[PBE+D3(BJ)] NaGeI3 (P2_1/m), two-dimensional structure, 2L: cleavage energy = 0.32 J/m2
[r2SCAN+rVV10] CrNa2O4 (Cmcm), Cd_Na (4-fold site), on 1 of 12 sublattice sites: net spin moment of the cell = 1 μB, largest spin moment on one atom = 0.548 μB
[PET-OMAD-S (machine-learned potential)] InSc2Y3N6 (Pmm2), V_N× (site 4 of 6), 24-atom supercell, elemental reference states: formation energy = 2.49 eV
[HSE06 hybrid DFT] Mg2SSe(11-20) slab (P3m1), t_film = 4.1 Å: calculated smallest direct gap = 3.853 eV
[GGA-PBEsol] SnMgCS(11-20) slab (R3m), t_film = 3.8 Å: surface energy = 0.55 J/m2
[GGA-PBE] Ta2NbN3 (R32): energy of mixing from TaN and NbN in the P-6m2 structure = -3.232 meV/atom
[GGA-PBEsol] zinc-blende CdTe (F-43m), Sb substituting for Cd, 1 in 16: net spin moment of the cell = 0.926 μB, largest spin moment on one atom = 0.139 μB
[GGA-PBEsol] Nb2CN (R-3m), V_N×, 28-atom supercell, elemental reference states: formation energy = 1.52 eV
[SCAN] Sn2S3Se (Pm), two-dimensional structure, 1-layer slab (remark: doubtful): ionization potential = 6.71 eV
[PBE0@PBE] Zr3S4Se2 (C2/m), two-dimensional structure, 2L: ionization potential = 6.74 eV
[r2SCAN meta-GGA] B20 PtAl (P213), neutral Pt vacancy, 32-atom cell, Al-rich: formation energy = -0.03 eV
[HSE06 hybrid DFT] Al4P3As (R3m): calculated band gap = 2.04 eV
[HSE06 hybrid DFT] MoWO6 (P4mm): calculated widest gap near the Fermi level = 1.217 eV, calculated gap between filled and empty levels = 1.217 eV
[r2SCAN meta-GGA] RuZrP (P31m), V_P× (next to 6 Ru and 3 Zr), calculated in a cell of 27 atoms: density of states within about 0.4 eV of the Fermi level = 0.425 states/eV per atom
[DFT-LDA] CrPSe4 (C2/m), two-dimensional structure, 1-layer slab: magnetic moment = 0.50 μB/atom
[PBE+D3(BJ)] Sn3SSe5 (Cm), two-dimensional structure, 2L (remark: doubtful): ionization potential = 5.92 eV